formula  space group  system  functional  remark  result  measured
cubic Ag₂GaPt  F4̄3m  -  GGA-PBE  -  density of states within about 0.2 eV of the Fermi level 0.341 states/eV per atom; mean Fermi velocity 10.25 10⁵ m/s; Drude plasma energy (mean over directions) 7.643 eV; resistivity times mean free path, ρλ (mean over directions) 8.789 10⁻¹⁶ Ω m²; elastic constant C11 126.4 GPa; elastic constant C12 127.1 GPa  -
monoclinic AlCu₂Pt  P2/m  -  SCAN  -  density of states within about 0.2 eV of the Fermi level 0.302 states/eV per atom; mean Fermi velocity 7.159 10⁵ m/s  -
cubic HgZr₃  Pm3̄n  -  LDA (VWN)  -  density of states within about 0.2 eV of the Fermi level 0.736 states/eV per atom  -
AuZn  Fd-3m  -  GGA-PBEsol  -  density of states within about 0.2 eV of the Fermi level 0.244 states/eV per atom; mean Fermi velocity 14.25 10⁵ m/s  -
Ta3W2C3Si2  R3m  -  GGA-PBE  -  density of states within about 0.2 eV of the Fermi level 0.627 states/eV per atom  -
trigonal C₃Ge₅  P3m1  at 4 GPa  GGA-PBEsol  -  density of states within about 0.2 eV of the Fermi level 0.290 states/eV per atom  -
hexagonal GePtW  P6̄2m  -  GGA-PBE  -  density of states within about 0.2 eV of the Fermi level 0.682 states/eV per atom  -
tetragonal CdO₄Sn₃  P4mm  -  revTPSS  -  density of states within about 0.2 eV of the Fermi level 0.071 states/eV per atom  -
tetragonal Ca₂O₆RuSn  P4/mmm  on the lattice of Pb2RuSnO6  GGA-PBE  -  density of states within about 0.2 eV of the Fermi level 0.279 states/eV per atom  -
hexagonal NbS₄V  P6̄m2  -  optB86b-vdW  -  density of states within about 0.2 eV of the Fermi level 0.660 states/eV per atom; largest spin moment on one atom 0.899 μB  -
orthorhombic Ge₂IrPt  Pmn2₁  +1.6% biaxial strain in the (001) plane  r²SCAN  -  density of states within about 0.2 eV of the Fermi level 0.147 states/eV per atom; energy relative to the unstrained cell 7.578 meV/atom; mean in-plane stress, positive in tension 4.781 GPa  -
tetragonal CoNi₂Si₆  I4/mmm  -  revPBE  -  density of states within about 0.2 eV of the Fermi level 0.171 states/eV per atom  -
MnS2  Pnnm  -  RPBE  -  density of states within about 0.2 eV of the Fermi level 0.286 states/eV per atom; largest spin moment on one atom 1.285 μB  MnS2 (Pa-3): ordered moment 5 μB (for Mn, 4.2 K)
1T-CrS₂  -  -  LDA  -  density of states within about 0.2 eV of the Fermi level 0.746 states/eV per atom; mean Fermi velocity 2.422 10⁵ m/s; spin polarisation near the Fermi level 82.46 %; largest spin moment on one atom 2.046 μB  -
TaWS3Se  -  sheet, +1% uniaxial strain in its plane, at right angles to a shortest lattice vector  RPBE  -  density of states within about 0.2 eV of the Fermi level 0.475 states/eV per atom  -
monoclinic Ge₂NbSi₂Ti  C2  -1.6% biaxial strain in the (100) plane  r²SCAN  -  density of states within about 0.2 eV of the Fermi level 0.264 states/eV per atom  -
trigonal Au₂Ge₂Te₅  P3̄m1  -  r2SCAN+rVV10  doubtful  density of states within about 0.2 eV of the Fermi level 0.379 states/eV per atom  -
PdTe2  P-3m1  -  r²SCAN  -  density of states within about 0.2 eV of the Fermi level 0.459 states/eV per atom; mean Fermi velocity 7.022 10⁵ m/s  -
α-CTa₂  P3̄m1  at 5 GPa  GGA-PBE  -  density of states within about 0.2 eV of the Fermi level 0.234 states/eV per atom; Drude plasma energy (mean over directions) 3.611 eV; Drude plasma energy (in the basal plane) 3.470 eV; Drude plasma energy (along c) 3.877 eV; resistivity times mean free path, ρλ (mean over directions) 22.67 10⁻¹⁶ Ω m²; resistivity times mean free path, ρλ (in the basal plane) 24.49 10⁻¹⁶ Ω m²  -
orthorhombic Al₄CoPtRh₂  Cmmm  -  r2SCAN+rVV10  -  density of states within about 0.2 eV of the Fermi level 0.267 states/eV per atom; spin polarisation near the Fermi level 41.28 %; largest spin moment on one atom 1.214 μB  -
WVS4  P-6m2  on the lattice of WMoS4  GGA-PBEsol  -  density of states within about 0.2 eV of the Fermi level 0.327 states/eV per atom; spin polarisation near the Fermi level -30.35 %; largest spin moment on one atom 0.781 μB  -
Heusler MnCo2Sb  Fm-3m  -  GGA-PBEsol  doubtful  density of states within about 0.2 eV of the Fermi level 0.520 states/eV per atom; spin polarisation near the Fermi level -13.32 %  -
tetragonal NbRu  -  -  GGA-PBEsol  -  density of states within about 0.2 eV of the Fermi level 1.163 states/eV per atom; mean Fermi velocity 4.661 10⁵ m/s; energy relative to the CsCl type structure -25.72 meV/atom  -
IrAl3  R-3m  -2.4% uniaxial strain along [1-100], other dimensions held  vdW-DF-cx  -  density of states within about 0.2 eV of the Fermi level 0.384 states/eV per atom; energy relative to the unstrained cell 6.166 meV/atom; uniaxial stress, positive in tension -5.668 GPa  -